formula, system, method, remark, result
SiO2(101) surface (α-cristobalite) bearing 4.9 OH/nm² as single silanols, "reaction O-Hf(NEtMe)3* + H2Se → O-Hf(NEtMe)2(SeH)* + HNEtMe (co-reactant's ligand exchange; following O-H* + Hf(NEtMe)4 → O-Hf(NEtMe)3* + HNEtMe; the grafted Hf is bonded to one O and one OH of the surface), 1.63 nm² surface cell", r²SCAN+rVV10, this method missed its lab check on barriers; a lower path may exist, E_a from the adsorbed state 0.56 eV; E_TS relative to separated reactants 0.10 eV
otherwise H-covered Si(110), "reaction SiH3CH3(g) → SiH3* + CH3* (dissociative adsorption) at two bonded surface atoms (bare Si and bare Si), 1.25 nm² cell", r²SCAN+rVV10, this method missed its lab check on barriers, "E_a from the adsorbed state 1.29 eV; E_TS relative to separated reactants 0.76 eV; barrier for the reverse reaction 3.10 eV; maximum uphill energy along the reaction pathway, from any state to any later one 1.29 eV"